formula & space group & case & theory & remark & volume [Å³ per atom] \\
\hline
orthorhombic Al$_6$Zr$_3$HfSc$_2$ & Imm2, no. 44 & Imm2 configuration, 67% heteroatomic pairs & PBEsol & doubtful: it relaxed to a cell whose proportions differ from the given one's by over 8% & 19 \\
tetragonal In$_3$Os & P4$_2$/mnm, no. 136 & - & HSE06 & - & 23 \\
BaAg2CuF8 & I-4 & - & r2SCAN & - & 14 \\
tetragonal PbCo$_5$Ge & P4/mmm, no. 123 & - & MACE-MPA-0 (machine-learned potential) & - & 14 \\